Simulation summary

When the polar Pca2₁ phase of Hf0.5Zr0.5O2 with 6.25 cat.% Ba and compensating vacancies on 3.12% of O sites ((111) thin film under -2% biaxial strain, one quasirandom Hf15Zr15Ba2O62 supercell) is calculated with LDA (remark: not checked against measurements), the mean strain-clamped static permittivity, electronic plus ionic is 22.7, the clamped out-of-plane dielectric constant of the film (static) is 24.7, the mean electronic dielectric constant is 5.29, the εa at fixed strain (static, long axis) is 20.0, the static dielectric tensor component ε22 at constant strain is 22.1 and the static dielectric constant along the polar c axis at fixed strain is 26.1.

We ran PBEsol on perovskite SrTiO3 with 1 Si for Ti in 8 formula units (stress-free, space group R-3, pseudocubic axes a ≤ b ≤ c, single domain at 0 K and fixed strain) (remark: the same calculation in r2SCAN+rVV10 missed its lab check; a very soft mode makes the permittivity uncertain along one axis; functionals disagree over twofold along one direction; omits the quantum motion that keeps real SrTiO3 non-polar) and found that its average static dielectric constant is 670, its static εr (E ∥ a) is 670, its static εr along b is 670 and its c-axis static dielectric constant is 670.

We ran r²SCAN on barium-doped HfO2, monoclinic P21/c polymorph, 3.12% cation-site substitution, 1.56% of O sites vacant as compensation (σ = 0, single SQS configuration, Hf31BaO63) and found that its mean strain-clamped static permittivity, electronic plus ionic is 18.0, its smallest principal component of the clamped static dielectric tensor is 15.0, its intermediate principal value of the clamped static dielectric tensor is 19.1 and its largest principal static dielectric constant at fixed strain is 19.9.

When Y,Ta-codoped polar orthorhombic Hf0.5Zr0.5O2 (Pca2₁) with 6.25% Y and 6.25% Ta on the cation sites (σ = 0, single SQS configuration, Hf14Zr14Y2Ta2O64) is calculated with r²SCAN, the mean strain-clamped static permittivity, electronic plus ionic is 24.3, the εa at fixed strain (static, long axis) is 21.0, the static dielectric tensor component ε22 at constant strain is 26.7 and the static dielectric constant along the polar c axis at fixed strain is 25.2.

We ran HSE06 on yttrium-doped ZrO2, monoclinic P21/c polymorph, 18.8% cation-site substitution, 4.69% of O sites vacant as compensation (σ = 0, single SQS configuration, Zr26Y6O61) and found that its mean strain-clamped static permittivity, electronic plus ionic is 18.4, its mean electronic dielectric constant is 4.28, its smallest principal component of the clamped static dielectric tensor is 16.4, its intermediate principal value of the clamped static dielectric tensor is 18.9 and its largest principal static dielectric constant at fixed strain is 20.0.

When polar orthorhombic (Pca21) HfO2 with Zr on 75% of the cation sites, with the dopants filling adjacent cation planes in turn, normal to the polar phase's a axis (stress-free, Zr24Hf8O64 cell) is calculated with r²SCAN, the mean strain-clamped static permittivity, electronic plus ionic is 24.7, the εa at fixed strain (static, long axis) is 21.2, the static dielectric tensor component ε22 at constant strain is 26.9 and the static dielectric constant along the polar c axis at fixed strain is 26.1.

We ran PBEsol on (Lu, F) co-doped rutile TiO2 with 1 Lu replacing Ti and 1 F replacing O in 8 formula units (most stable arrangement identified, unstressed, Imm2 (No. 44), ideal rutile frame with a ≤ b, mechanically clamped monodomain at 0 K) (remark: the same calculation in r2SCAN+rVV10 missed its lab check; undoped rutile TiO2 comes out much too soft) and found that its average static dielectric constant is 97.1, its static εr (E ∥ a) is 100, its static εr along b is 100 and its c-axis static dielectric constant is 90.8.

We ran r²SCAN+rVV10 with PBEsol's Born charges and ε∞ on rutile-phase TiO2 ((101) film strained 50% of the way to the lattice of RhO2, space group P21/c, the ideal rutile cell's axes, single domain at 0 K and fixed strain) (remark: this method missed its lab check; functionals disagree over twofold along one direction; undoped rutile TiO2 comes out much too soft) and found that its average static dielectric constant is 258, its static k value in the film thickness direction is 340, its static εr (E ∥ a) is 240, its static εr along b is 196 and its c-axis static dielectric constant is 338.